First-principles data

Crystal	Symmetry	Theory	Result
intermetallic Ba₃CaSn₂	Ibam	r2SCAN shifted to the HSE06 gap	calculated blueshift of the absorption onset from the bandgap 0.05 eV; photon energy at which the direct absorption coefficient reaches 10 μm⁻¹ 1.36 eV; α_direct at λ = 589 nm 62 per μm; ideal solar cell efficiency for a 0.5 μm thick absorber with direct absorption only 11.8 %
C₁₂H₁₈Br₂N₂O₂	P-1	r2SCAN+rVV10 shifted to the HSE06 gap	calculated blueshift of the absorption onset from the bandgap 0.01 eV; photon energy at which the direct absorption coefficient reaches 10 μm⁻¹ 2.86 eV; α_direct at λ = 589 nm 0.00 per μm; ideal solar cell efficiency for a 0.5 μm thick absorber with direct absorption only 8.2 %
Tl₂NiCrF₆ (thallium nickel chromium fluoride)	I4/mmm	r2SCAN+U shifted to the HSE06 gap	calculated blueshift of the absorption onset from the bandgap 0.39 eV; photon energy at which the direct absorption coefficient reaches 10 μm⁻¹ 2.90 eV; α_direct at λ = 589 nm 0.00 per μm; ideal solar cell efficiency for a 0.5 μm thick absorber with direct absorption only 6.5 %
Br3 F1 Pu1	P1	r2SCAN+rVV10 shifted to the HSE06 gap	calculated blueshift of the absorption onset from the bandgap 0.02 eV; photon energy at which the direct absorption coefficient reaches 10 μm⁻¹ 2.01 eV; α_direct at λ = 589 nm 12 per μm; ideal solar cell efficiency for a 0.5 μm thick absorber with direct absorption only 30.6 %
At1 Au4 Cl3	Cmm2	r2SCAN+rVV10 shifted to the HSE06 gap	calculated blueshift of the absorption onset from the bandgap 0.67 eV; photon energy at which the direct absorption coefficient reaches 10 μm⁻¹ 3.29 eV; α_direct at λ = 589 nm 0.026 per μm; ideal solar cell efficiency for a 0.5 μm thick absorber with direct absorption only 8.9 %
Y₂MgCoO₆ (yttrium magnesium cobalt oxide)	R-3	r2SCAN+U shifted to the HSE06 gap	calculated blueshift of the absorption onset from the bandgap 0.09 eV; photon energy at which the direct absorption coefficient reaches 10 μm⁻¹ 3.13 eV; α_direct at λ = 589 nm 0.00 per μm; ideal solar cell efficiency for a 0.5 μm thick absorber with direct absorption only 7.2 %
Sr₂YAlTe₅ (strontium yttrium aluminum telluride)	Cmc2₁	r2SCAN+rVV10 shifted to the HSE06 gap	calculated blueshift of the absorption onset from the bandgap 0.33 eV; photon energy at which the direct absorption coefficient reaches 10 μm⁻¹ 3.22 eV; α_direct at λ = 589 nm 1.1 per μm; ideal solar cell efficiency for a 0.5 μm thick absorber with direct absorption only 16.9 %
As1 S1	Pbcn	r2SCAN+rVV10 shifted to the HSE06 gap	calculated blueshift of the absorption onset from the bandgap 0.16 eV; photon energy at which the direct absorption coefficient reaches 10 μm⁻¹ 2.48 eV; α_direct at λ = 589 nm 2.4 per μm; ideal solar cell efficiency for a 0.5 μm thick absorber with direct absorption only 26.6 %
Y₅Tc₂O₁₂ (yttrium technetium oxide)	C2/m	r2SCAN shifted to the HSE06 gap	calculated blueshift of the absorption onset from the bandgap 0.11 eV; photon energy at which the direct absorption coefficient reaches 10 μm⁻¹ 1.32 eV; α_direct at λ = 589 nm 0.00 per μm; ideal solar cell efficiency for a 0.5 μm thick absorber with direct absorption only 16.0 %
In2 S2 Se2 Zn1	P1	r2SCAN+rVV10 shifted to the HSE06 gap	calculated blueshift of the absorption onset from the bandgap 0.09 eV; photon energy at which the direct absorption coefficient reaches 10 μm⁻¹ 3.29 eV; α_direct at λ = 589 nm 0.00 per μm; ideal solar cell efficiency for a 0.5 μm thick absorber with direct absorption only 16.6 %
Ag1 La3 Se7 Si1	P6₃	r2SCAN shifted to the HSE06 gap	calculated blueshift of the absorption onset from the bandgap 0.54 eV; photon energy at which the direct absorption coefficient reaches 10 μm⁻¹ 3.22 eV; α_direct at λ = 589 nm 0.00 per μm; ideal solar cell efficiency for a 0.5 μm thick absorber with direct absorption only 6.8 %
Br5 Cl1 Mo1 Rb2	Fmm2	r2SCAN+U+rVV10 shifted to the HSE06 gap	calculated blueshift of the absorption onset from the bandgap 0.19 eV; photon energy at which the direct absorption coefficient reaches 10 μm⁻¹ 3.84 eV; α_direct at λ = 589 nm 6.4 per μm; ideal solar cell efficiency for a 0.5 μm thick absorber with direct absorption only 27.9 %
Ba₃SrTe₄ (barium strontium telluride)	Cmmm	r2SCAN shifted to the HSE06 gap with spin–orbit coupling	calculated blueshift of the absorption onset from the bandgap 0.42 eV; photon energy at which the direct absorption coefficient reaches 10 μm⁻¹ 2.99 eV; α_direct at λ = 589 nm 0.022 per μm; ideal solar cell efficiency for a 0.5 μm thick absorber with direct absorption only 11.4 %
Au₂TlP (gold thallium phosphide)	I-42d	r2SCAN+rVV10 shifted to the HSE06 gap	calculated blueshift of the absorption onset from the bandgap 0.48 eV; photon energy at which the direct absorption coefficient reaches 10 μm⁻¹ 1.25 eV; α_direct at λ = 589 nm 35 per μm; ideal solar cell efficiency for a 0.5 μm thick absorber with direct absorption only 12.2 %
SrPbTe₂ (strontium lead telluride)	R-3m	r2SCAN shifted to the HSE06 gap with spin–orbit coupling	calculated blueshift of the absorption onset from the bandgap 0.11 eV; photon energy at which the direct absorption coefficient reaches 10 μm⁻¹ 1.94 eV; α_direct at λ = 589 nm 14 per μm; ideal solar cell efficiency for a 0.5 μm thick absorber with direct absorption only 29.9 %
CuCoZrS₄ (copper cobalt zirconium sulfide)	Imma	r2SCAN shifted to the HSE06 gap	calculated blueshift of the absorption onset from the bandgap 0.05 eV; photon energy at which the direct absorption coefficient reaches 10 μm⁻¹ 1.26 eV; α_direct at λ = 589 nm 36 per μm; ideal solar cell efficiency for a 0.5 μm thick absorber with direct absorption only 27.0 %
Mg₂Ti₄O₉ (magnesium titanium oxide)	P-3c1	r2SCAN+U shifted to the HSE06 gap	calculated blueshift of the absorption onset from the bandgap 0.03 eV; photon energy at which the direct absorption coefficient reaches 10 μm⁻¹ 0.93 eV; ideal solar cell efficiency for a 0.5 μm thick absorber with direct absorption only 26.4 %
Na2 S4 Sb1 Sc1	Imma	r2SCAN shifted to the HSE06 gap	calculated blueshift of the absorption onset from the bandgap 0.76 eV; photon energy at which the direct absorption coefficient reaches 10 μm⁻¹ 2.82 eV; α_direct at λ = 589 nm 0.00 per μm; ideal solar cell efficiency for a 0.5 μm thick absorber with direct absorption only 6.4 %
C₁₅H₁₇N₃O₂S	P-1	r2SCAN+rVV10 shifted to the HSE06 gap	calculated blueshift of the absorption onset from the bandgap 0.14 eV; photon energy at which the direct absorption coefficient reaches 10 μm⁻¹ 2.28 eV; α_direct at λ = 589 nm 0.14 per μm; ideal solar cell efficiency for a 0.5 μm thick absorber with direct absorption only 18.1 %
FrRbVS₃ (francium rubidium vanadium sulfide)	C2/m	r2SCAN+rVV10 shifted to the HSE06 gap	calculated blueshift of the absorption onset from the bandgap 0.12 eV; photon energy at which the direct absorption coefficient reaches 10 μm⁻¹ 3.51 eV; α_direct at λ = 589 nm 0.00 per μm; ideal solar cell efficiency for a 0.5 μm thick absorber with direct absorption only 13.0 %
Na₃MnRh₃S₈ (sodium manganese rhodium sulfide)	R-3m	r2SCAN shifted to the HSE06 gap	calculated blueshift of the absorption onset from the bandgap 0.10 eV; photon energy at which the direct absorption coefficient reaches 10 μm⁻¹ 1.86 eV; α_direct at λ = 589 nm 16 per μm; ideal solar cell efficiency for a 0.5 μm thick absorber with direct absorption only 30.2 %
Cs₂Hg₃Sn₂S₈ (cesium mercury tin sulfide)	P-1	r2SCAN+rVV10 shifted to the HSE06 gap	calculated blueshift of the absorption onset from the bandgap 0.23 eV; photon energy at which the direct absorption coefficient reaches 10 μm⁻¹ 3.44 eV; α_direct at λ = 589 nm 0.00 per μm; ideal solar cell efficiency for a 0.5 μm thick absorber with direct absorption only 5.7 %
Am1 Cr2 O14 P4	P-1	r2SCAN+U shifted to the HSE06 gap	calculated blueshift of the absorption onset from the bandgap 0.01 eV; photon energy at which the direct absorption coefficient reaches 10 μm⁻¹ 1.87 eV; α_direct at λ = 589 nm 23 per μm; ideal solar cell efficiency for a 0.5 μm thick absorber with direct absorption only 17.7 %
Bi1 K1 P2 S7	P2₁/c	r2SCAN shifted to the HSE06 gap with spin–orbit coupling	calculated blueshift of the absorption onset from the bandgap 0.08 eV; photon energy at which the direct absorption coefficient reaches 10 μm⁻¹ 2.77 eV; α_direct at λ = 589 nm 0.00 per μm; ideal solar cell efficiency for a 0.5 μm thick absorber with direct absorption only 9.3 %